DFT results

* third transition state in the aqueous cleavage of the Si-Si bond of Si(OH)2-Si on an edge of a ten-atom cage cut from silicon and capped with H, as on a (100) face (a cluster model of silicon) by F⁻ with NH4⁺, 3 further explicit waters, etchant at 1 mol/L, its parts already together, associative path; at this point: H transfer: ωB97M-V/SMD//B3LYP-D4 intrinsic atomic orbital partial charge on the central silicon atom 1.59 e, IAO atomic charge on the departing Si atom -0.20 e